Formula; Space group; Case; Method; Remark; Result
(101)-oriented Al2Ru5Ta2Ti surface; P4/mmm, No. 123; 12.1 Å film; r2SCAN; -; work function Φ 3.96 eV
(100)-oriented CuGa2LaZn surface; I-4m2, No. 119; 8.5 Å film; r2SCAN; -; work function Φ 3.64 eV
GeHf2; I4/mcm, No. 140; Mn dopant on a Ge site, 1 in 8; r2SCAN; doubtful: it includes the strain energy of another functional's geometry; substitution energy 2.82 eV
(11-20)-oriented CdCl6SbTl surface; P312, No. 149; 13.7 Å film; TASK; -; CBM depth below vacuum 2.70 eV
FeCo3Ga2; P4/mmm; (101) surface, 5.4 Å film; PBEsol; -; "density of states N(E) averaged over approximately E_F ± 0.2 eV 0.795 states/eV per atom; spin polarisation in the vicinity of the Fermi level -33.63 %; maximum atom-resolved spin moment 2.632 μB"
(10-11)-oriented BaBi2O6 surface; P-31m, No. 162; 3.7 Å film; LDA; -; specific surface energy 0.84 J m-2
(100)-oriented Ga2YZn2 surface; I4/mmm, No. 139; 6.1 Å film; vdW-DF3-opt2; doubtful: it includes the strain energy of another functional's geometry; specific surface energy 1.20 J m-2
KCd2Zn2As3; R-3m; (11-20) surface, 10.5 Å film; r2SCAN; -; ionization potential (IP) 4.16 eV
Mg25Sn2Te27; Imm2, No. 44; middle pair; r2SCAN; -; pair binding energy (negative = bound) -0.062 eV
Ni2Ag2In5Bi; P3m1; -; SevenNet-0 (machine-learned potential); -; E_form -0.03 eV/atom
W5Al; C2/m; -; r2SCAN; -; elastic Debye temperature θ_D 371.0 K
(10-10)-oriented potassium bismuth sulfide surface; P-3m1, No. 164; 10.5 Å film; HSE06; -; CBM depth below vacuum 3.14 eV
Co3Fe; Pm-3m, No. 221; -; r2SCAN; doubtful: the cell and its end members may not have kept one structure; alloy formation energy referenced to the Fm-3m phases of iron and cobalt -203.0 meV atom⁻¹
GeKTe3; P-1, No. 2; Ba dopant on a K site, 1 in 6; PET-MAD-S 1.6 (machine-learned potential); -; substitution energy -1.82 eV
Ta2Cr2O11; R-3m; -; r2SCAN+rVV10; -; E_form -2.38 eV/atom
RuTa4; I4/m, No. 87; -; PBEsol; -; minimum optical phonon frequency ω_min at the Γ point (imaginary modes negative) 130.8 cm^-1
Mo13V2; P-1, No. 2; -; HSE12s; -; density of states N(E) averaged over approximately E_F ± 0.4 eV 0.419 states/eV per atom
ruthenium monosulfide; P4/nmm, No. 129; two-dimensional structure, 4 layers; r2SCAN+rVV10+SOC; -; density of states N(E) averaged over approximately E_F ± 0.2 eV 0.288 states/eV per atom
(100)-oriented CoGe2Nb surface; P4/nmm, No. 129; 9.2 Å film; PBEsol; -; computed E_gap 0.00 eV
IrMg4PtSn2; P-6m2, No. 187; -; HSE06; -; density of states N(E) averaged over approximately E_F ± 0.4 eV 0.170 states/eV per atom
(11-20)-oriented zirconium carbosulfide MAX phase surface; -; 8.5 Å film; PBEsol; -; specific surface energy 2.48 J m-2
C4MgSr; C2/m, No. 12; -; PBEsol; -; hole conductivity effective mass (directional harmonic mean) 1.963 mₑ
(100)-oriented Mo3Ti surface; Cmmm, No. 65; 9.4 Å film; BEEF-vdW; doubtful: it includes the strain energy of another functional's geometry; specific surface energy 3.04 J m-2
Hf6NiSi2; P-62m; Al substituting for Si, 1 in 6; HSE06; -; density of states N(E) averaged over approximately E_F ± 0.4 eV 0.592 states/eV per atom